Calculated properties

[r²SCAN+rVV10] Ca4MnSe5 in I-4: lowest zone-center optical phonon frequency = 59 cm⁻¹
[r2SCAN] Cr8O21 in P-1: lowest zone-center optical phonon frequency = -25 cm⁻¹
[lattice dynamics at Γ (perturbation theory in PBE0, with r²SCAN's k-mesh correction)] CaO4Rh2 in Pnma: lowest zone-center optical phonon frequency = 100 cm⁻¹, ω_max(Γ) without LO-TO splitting = 710 cm⁻¹
[r²SCAN+rVV10] K2S5Si2 in C2/c: lowest zone-center optical phonon frequency = 33 cm⁻¹, maximum phonon frequency ω_max at Γ (with NAC) = 647 cm⁻¹
[r²SCAN+U] Sr2CoSi2O7 in P-421m: lowest zone-center optical phonon frequency = 72 cm⁻¹
[r²SCAN+U] Al3CrO6 in R3: lowest zone-center optical phonon frequency = 291 cm⁻¹
[PBEsol] BaAu3Bi3 in Pmmn: lowest zone-center optical phonon frequency = 23 cm⁻¹, ω_max(Γ) without LO-TO splitting = 116 cm⁻¹, in-phase vibration frequency of Ba and its periodic replicas = 72.7 cm⁻¹
[r²SCAN+U] Co(VO)2(PO4)2 in P21/c: lowest zone-center optical phonon frequency = 104 cm⁻¹
[r²SCAN+rVV10] CuPt-ordered Ga0.5Al0.5As in R3m: lowest zone-center optical phonon frequency = 69 cm⁻¹, maximum phonon frequency ω_max at Γ (with NAC) = 389 cm⁻¹, highest principal value of the static permittivity tensor ε(0) = 11.7
[r²SCAN+U+rVV10] MoO5P in P4/n: lowest zone-center optical phonon frequency = 133 cm⁻¹
[r2SCAN] B4Cr3Si in Pmmm: lowest zone-center optical phonon frequency = 183 cm⁻¹, ω_max(Γ) without LO-TO splitting = 939 cm⁻¹
[r²SCAN+rVV10] BeCu2SnTe4 in I-4: lowest zone-center optical phonon frequency = 58 cm⁻¹, maximum phonon frequency ω_max at Γ (with NAC) = 437 cm⁻¹, 1/ε_∞ − 1/ε_0 = 0.00788